{"formula": "Y4Al4O11", "sg": "Pm", "xc": "r2SCAN meta-GGA", "formation energy relative to the convex hull [meV atom⁻¹]": 81, "E_coh per atom [eV atom⁻¹]": 6.73, "D_calc [g/cm³]": 5.25}
{"formula": "PdSmSb", "sg": "P6_3/mmc, #194", "xc": "r2SCAN meta-GGA", "mean ε2 over 800–2500 nm (interband only, no Drude term)": 16}
{"formula": "TmEr2Na3O6", "sg": "C2/m, #12", "xc": "r2SCAN meta-GGA", "electron effective mass mn* (density of states) [m0]": 0.41, "CB effective density of states at 300 K [cm^-3]": 6.6e+18, "gap to the next-higher conduction band [eV]": 1.62, "effective mass of holes [m0]": 2.7, "DOS effective mass m*_DOS (holes) [m0]": 7.2, "effective density of states in the valence band at 300 K [cm^-3]": 4.9e+20}
{"formula": "MnCrYbP2", "sg": "I-4m2, #119", "xc": "r2SCAN meta-GGA", "computed electronic band gap [eV]": 0.0}
{"formula": "Cu3B6O12·H2O", "sg": "Fdd2, #43", "xc": "HSE06 hybrid DFT", "maximum magnitude of the atomic-sphere moment μ(Cu) [μB]": 0.78}
{"formula": "Ga4Pd2Mg", "sg": "P4_2/mnm, #136", "xc": "r2SCAN meta-GGA", "electric field gradient Vzz at Mg [×10²¹ V/m²]": 2.25, "(Vxx − Vyy)/Vzz at the Mg site": 0.32, "size of the Mg NMR quadrupolar coupling CQ [MHz]": 10.8, "highest NQR transition frequency for Mg [MHz]": 3.18, "electric field gradient Vzz at Pd [×10²¹ V/m²]": 2.70, "(Vxx − Vyy)/Vzz at the Pd site": 0.14}
{"formula": "In3AgSr6", "sg": "P2_1/m, #11", "xc": "r2SCAN meta-GGA", "computed electronic band gap [eV]": 0.0}
{"formula": "PtIr6W5", "sg": "Immm, #71", "xc": "r2SCAN meta-GGA", "density of states at the Fermi level [per eV per atom]": 0.48}
{"formula": "Rb5AgO2(CO3)", "sg": "Pmm2", "xc": "r²SCAN+rVV10", "formation enthalpy [eV atom⁻¹]": -1.4}
{"formula": "RhSrGe2", "sg": "Cmcm, #63", "xc": "r2SCAN meta-GGA", "Drude plasma frequency [eV]": 4.51, "root-mean-square Fermi velocity [×10⁵ m/s]": 5.99, "interconnect figure of merit ρλ [×10⁻¹⁶ Ω m²]": 15.2, "lowest plasma frequency ωp [eV]": 3.21, "maximum plasma frequency [eV]": 5.61, "ρλ product along the best axis [×10⁻¹⁶ Ω m²]": 9.92}
{"formula": "epsilon-NbN", "sg": "P63/mmc", "xc": "r2SCAN meta-GGA", "ratio of absorption cross-section to particle volume for a small sphere suspended in water at wavelengths of 400 to 700 nm [μm²/μm³]": 6.9, "ratio of absorption cross-section to particle volume for a small sphere suspended in water at wavelengths of 700 to 1350 nm [μm²/μm³]": 1.7}
{"formula": "Cr4FeCuS8", "sg": "F-43m, #216", "expt.": "Cu0.5Fe0.5Cr2S4 (alloy, spinel, Fd-3m): Curie temperature = 340 K (polycrystal, measured at 5 kOe)", "xc": "r2SCAN meta-GGA", "Curie temperature TC [K]": 348, "mean-field ordering temperature [K]": 465, "TCW [K]": -359, "magnon energy bandwidth [meV]": 91, "spin-wave stiffness [meV Å²]": 415, "Aex [pJ/m]": 4.8}
{"formula": "Al2MnI2Br6", "sg": "C2/m, #12", "xc": "HSE06 hybrid DFT", "computed electronic band gap [eV]": 4.4}
{"formula": "Tl2Cu2S3", "sg": "Pnma", "xc": "r2SCAN meta-GGA", "bandgap (r2SCAN, SOC not included) [eV]": 0.26}
{"formula": "Cs3Cr2SnCl9", "sg": "C2", "xc": "r²SCAN+U+rVV10", "formation energy relative to the convex hull [meV atom⁻¹]": 21, "D_calc [g/cm³]": 3.66, "ΔEf with SOC [eV atom⁻¹]": -1.740}
{"formula": "Mn2BaCs3F9", "sg": "P-3m1, #164", "xc": "r²SCAN+U", "largest sphere-integrated spin magnetic moment [μB]": 4.25}
{"formula": "SnPaNa2Se4", "sg": "P2/m, #10", "xc": "r²SCAN+rVV10", "μ_Pa [μB]": 0.88}
{"formula": "Ag2La2O2TeS", "sg": "P4mm, #99", "xc": "r2SCAN meta-GGA", "electric field gradient Vzz at Te [×10²¹ V/m²]": 23.2, "(Vxx − Vyy)/Vzz at the Te site": 0.00, "electric field gradient Vzz at S [×10²¹ V/m²]": 1.66, "(Vxx − Vyy)/Vzz at the S site": 0.00, "size of the S NMR quadrupolar coupling CQ [MHz]": 2.79, "highest NQR transition frequency for S [MHz]": 1.39}
{"formula": "LiGeVO5", "sg": "P2_1/m, #11", "xc": "HSE06 hybrid DFT", "computed smallest direct band-gap energy Eg,dir [eV]": 4.16, "bandgap calculated with spin–orbit coupling (SOC) [eV]": 3.86}
{"formula": "Sn4Co2Mg", "sg": "R-3m, #166", "xc": "r2SCAN meta-GGA", "maximum ρλ over the transport axes [×10⁻¹⁶ Ω m²]": 46.3}
{"formula": "Ba3ScP3", "sg": "Pnma", "xc": "r²SCAN+SOC", "valence-band spin-splitting energy [meV]": 0.00, "linear spin-splitting coefficient for holes [eV Å]": 0.00, "conduction-electron spin splitting [meV]": 0.00, "conduction-band spin-splitting coefficient α [eV Å]": 0.00}
{"formula": "La4PTe3", "sg": "I4/mmm", "xc": "r²SCAN+rVV10", "imaginary part of the interband dielectric function at 0.5 eV": 31, "imaginary part of the interband dielectric function at 0.75 eV": 5.9, "imaginary part of the interband dielectric function at 1 eV": 2.3, "imaginary part of the interband dielectric function at 1.25 eV": 1.4, "imaginary part of the interband dielectric function at 1.5 eV": 1.5, "imaginary part of the interband dielectric function at 2 eV": 2.5}
{"formula": "Ga5InZn", "sg": "P4/mmm, #123", "xc": "r2SCAN meta-GGA", "imaginary part of the interband dielectric function at 0.5 eV": 76, "imaginary part of the interband dielectric function at 0.75 eV": 97, "imaginary part of the interband dielectric function at 1 eV": 106, "imaginary part of the interband dielectric function at 1.25 eV": 71, "imaginary part of the interband dielectric function at 1.5 eV": 53, "imaginary part of the interband dielectric function at 2 eV": 23}
{"formula": "Au2PdCs3Br9", "sg": "P-3m1, #164", "xc": "r²SCAN+rVV10", "DOS at EF with SOC [per eV per atom]": 0.22}
{"formula": "BaAg3Na4F12", "sg": "Im-3, #204", "xc": "r²SCAN shifted to the HSE06 gap", "long-wavelength limit of the optical refractive index n∞": 1.58, "high-frequency dielectric constant": 2.50, "refractive index n (λ = 589 nm)": 1.61, "Abbe number": 29, "direct optical absorption onset E_onset at 1 μm⁻¹ [eV]": 4.00, "computed absorption onset relative to the band gap [eV]": 0.89}
{"formula": "Mg2Si2AsP3", "sg": "C2, #5", "xc": "r2SCAN meta-GGA", "C11 [GPa]": 119, "C12 [GPa]": 59.8, "C13 [GPa]": 39.4, "C22 [GPa]": 122, "C23 [GPa]": 54.7, "C33 [GPa]": 137}
{"formula": "Ni4Ca2AsP3", "sg": "P-4m2, #115", "xc": "r2SCAN meta-GGA", "bulk elastic modulus [GPa]": 124}
{"formula": "Zr3Ru", "sg": "Cmcm", "xc": "r2SCAN meta-GGA", "n(Zr 4d) per atom summed over filled states": 3.0, "centroid of the occupied Zr 4d PDOS (EF = 0) [eV]": -1.67, "n(Ru 4d) per atom summed over filled states": 7.4, "centroid of the occupied Ru 4d PDOS (EF = 0) [eV]": -2.65}
{"formula": "FeCrMo", "sg": "R-3m, #166", "xc": "r2SCAN meta-GGA", "density of states at the Fermi level [per eV per atom]": 1.16}
{"formula": "Al8Mn4Sc", "sg": "I4/mmm, #139", "xc": "r2SCAN meta-GGA", "magnetic moment [μB/atom]": 0.0}
{"formula": "Ir9HfSc2", "sg": "P4/mmm, #123", "xc": "r2SCAN meta-GGA", "Re(ε) at 633 nm": -6.2, "imaginary permittivity ε″ at 633 nm": 28}
{"formula": "C7H14O6P2", "sg": "C2/c, #15", "xc": "r²SCAN+rVV10 shifted to the HSE06 gap", "direct optical absorption onset E_onset at 1 μm⁻¹ [eV]": 7.70, "computed absorption onset relative to the band gap [eV]": 0.21, "direct optical absorption onset E_onset at 10 μm⁻¹ [eV]": 8.60, "α_direct at λ = 589 nm [per μm]": 0.00, "ideal PCE at 0.5 μm absorber thickness (direct transitions only) [%]": 0.0}